DFT results

crystal & symmetry & system & theory & remark & result & observed \\
\hline
Ba2LaTaO6 & R-3 & Mg substituting for Ba, 1 in 6 & hybrid DFT (HSE06) & - & lattice constant a 6.041 Å; unit cell dimension c 14.74 Å; ⟨d_NN⟩ (dopant site, 3-fold coordination) 2.260 Å; volume change per atom -3.609 % & - \\
AuBa2Se & Pmmn & (001) face, film thickness 9.4 Å & DFT (LDA) & - & D(E) averaged from about 0.2 eV below to about 0.2 eV above E_F 0.920 states/eV per atom & - \\
Cd3Zn4S3Te4 & R3m & As substituting for Te (next to 1 Cd and 3 Zn), 1 in 12 & DFT-PBEsol & doubtful: it relaxed to a cell whose proportions differ from the given one's by over 8% & total spin moment per cell 0.222 Bohr magnetons; maximum atom-resolved spin moment 0.049 Bohr magnetons & - \\
ordered Cd0.8Zn0.2S0.8Te0.2 & Cm & neutral V_S defect (site 4 of 4), 30-atom supercell & DFT-PBEsol & - & calculated gap between the highest occupied and lowest unoccupied levels 0.000 eV & - \\
BGa2P3 & P3m1 & (11-20) face, film thickness 7.3 Å & hybrid DFT (HSE06) & - & calculated minimum direct band gap 1.763 eV & - \\
CoGe2IrTi2 & Pmc21 & - & MS0 & - & D(E) averaged from about 0.4 eV below to about 0.4 eV above E_F 0.671 states/eV per atom & - \\
HfNbS8Sn2 & Pm & - & HSE06+D3(BJ) & - & calculated band gap 0.00 eV & - \\
Ge3Sc10Te3 & P-62m & Zr_Sc defect (next to 3 Ge, 10 Sc and 2 Te), 1 of 20 replaced & BLYP & doubtful: it includes the strain energy of another functional's geometry & substitutional energy 0.39 eV & - \\
Pb4SnTe5 & Immm & (100) face, film thickness 4.5 Å & hybrid DFT (HSE06) & - & calculated minimum direct band gap 1.582 eV & Pb0.8Sn0.2Te (alloy, Fm-3m): band gap = 0.21 eV (300 K, p-type, electrolyte contact, near-surface region, capacitance-voltage extrapolation) \\
F3GaH3N & C2 & - & GW (G0W0@HSE06) & - & calculated largest energy gap near the Fermi level 10.14 eV; calculated gap between the highest occupied and lowest unoccupied levels 10.14 eV & - \\
MgPd2Zr & - & slab cut parallel to the (110) plane, roughly 9 Å in thickness, outermost Mg sites occupied by Ga & hybrid DFT (HSE06) & doubtful & D(E) averaged from about 0.2 eV below to about 0.2 eV above E_F 0.444 states/eV per atom & - \\
ordered GaAs0.25Sb0.75 & P-4m2 & neutral As_i defect, 32-atom cell, chemical potentials of the pure elements & DFT (r2SCAN) & - & energy of formation 2.86 eV & - \\
AgPdSr2 & Fm-3m & (110) face, film thickness 7.9 Å & DFT (r2SCAN) & - & average nearest-neighbor distance ⟨d_NN⟩ 3.192 Å; slab thickness between the outermost nuclei 5.483 Å; minimum interatomic distance 3.032 Å & - \\
Nb2Co3Zn2 & R-3m & (0001) surface, 19.0 Å film & BLYP & doubtful: it includes the strain energy of another functional's geometry & surface energy per unit area 0.85 J/m^2 & - \\
AlCaPt & P4/nmm & (100) face, film thickness 6.3 Å & MS0 & - & WF 3.42 eV & - \\
BiGaO3 & P21/c & - & DFT-PBEsol & - & directional harmonic mean hole mass ⟨1/m_h*⟩⁻¹ 1.828 m_0; polycrystalline shear modulus in the Voigt-Reuss-Hill approximation 30.88 GPa; Young's modulus E in the Hill approximation 78.71 GPa; Poisson's ratio (Hill) 0.275; polycrystalline longitudinal sound velocity 3.606 km s⁻¹ & - \\